DFT results

At the a photodiode's simulation (drift-diffusion, with HSE06's gap and AMSET on r2SCAN's bands) level, indium pyrosilicate (In2Si2O7) (P41212, tetragonal) (wavelength: 248, thickness: 2000, diameter: 80, bias: 5, gap: HSE06, bands: semilocal) shows a photodiode cut-off frequency of 1.34 GHz, a QE (λ = 248 nm) of 88 %, a bandwidth-efficiency product of 1.19 GHz and a J_sat of 311.4 A/cm².

According to a photodiode's simulation (drift-diffusion, with HSE06's gap and AMSET on r2SCAN's bands), sillenite PbBi12O20 (wavelength: 248, thickness: 2000, diameter: 50, bias: 3, gap: HSE06, bands: semilocal) has a photodiode cut-off frequency of 0.48 GHz, a QE (λ = 248 nm) of 100 %, a bandwidth-efficiency product of 0.48 GHz and a J_sat of 102.2 A/cm².

According to a photodiode's simulation (drift-diffusion, with HSE06's gap and carriers and r2SCAN's spectrum), ZnGa2SiAs4 (I-42m, tetragonal) (remark: for evenly absorbed light, since the calculation absorbs none) has a photodiode cut-off frequency of 67.81 GHz and a J_sat of 28065.9 A/cm².

At the a photodiode's simulation (drift-diffusion, with HSE06's gap and AMSET on r2SCAN's bands) level, ZnGaAlGeAs4 (I-4) (wavelength: 630, thickness: 500, diameter: 5, bias: 0, gap: HSE06, bands: semilocal) shows a photodiode cut-off frequency of 74.38 GHz, a QE (λ = 630 nm) of 95 %, a bandwidth-efficiency product of 70.32 GHz and a J_sat of 12775.0 A/cm².

According to a photodiode's simulation (drift-diffusion, with HSE06's gap and AMSET on r2SCAN's bands), magnesium thioaluminate (MgAl2S4) (I-4, tetragonal) (wavelength: 248, thickness: 2000, diameter: 50, bias: 3, gap: HSE06, bands: semilocal) has a photodiode cut-off frequency of 3.74 GHz, a QE (λ = 248 nm) of 99 %, a bandwidth-efficiency product of 3.71 GHz and a J_sat of 172.8 A/cm².

According to a photodiode's simulation (drift-diffusion from r2SCAN and HSE06, with an input set by hand), Al32O47 (C2, monoclinic) (wavelength: 193, thickness: 2000, diameter: 50, bias: 3, gap: HSE06, bands: semilocal, electron mobility: 219, hole mobility: 1.7) (remark: with an input set by hand) has a photodiode cut-off frequency of 10.99 GHz, a QE (λ = 193 nm) of 100 %, a bandwidth-efficiency product of 10.99 GHz and a J_sat of 793.9 A/cm².

According to a photodiode's simulation (drift-diffusion, with HSE06's gap and AMSET on r2SCAN's bands), TlMg2SbO6 (R-3, rhombohedral) has a photodiode cut-off frequency of 19.80 GHz, a bandwidth-efficiency product of 19.80 GHz, a J_sat of 2129.2 A/cm² and a QE (λ = 266 nm) of 100 %.

At the a photodiode's simulation (drift-diffusion, with HSE06's gap and AMSET on r2SCAN's bands) level, ordered ZnTe0.125Se0.875 (F-43m, cubic) (remark: for evenly absorbed light, since the calculation absorbs none) shows a photodiode cut-off frequency of 2.70 GHz and a J_sat of 420.6 A/cm².